- Nb2Co2SiGe in Pmc2_1, No. 26, 4/4 superlattice: r2SCAN meta-GGA D(E) averaged from about 0.4 eV below to about 0.4 eV above E_F 0.503 states/eV per atom
- Lu3AlO in Pm-3m, No. 221: DFT (PBEsol) enthalpy of formation -1.35 eV per atom
- Hf4AgHgN2 in P-6m2, No. 187, 1/1 superlattice: HSE12+SOC calculated energy band gap 0.00 eV
- Sb2SSe2, sheet, two layers, parallel, Se over Se: PET-OMAD-S+D3(BJ) (machine-learned potential) interlayer binding energy of the bilayer 0.383 J/m²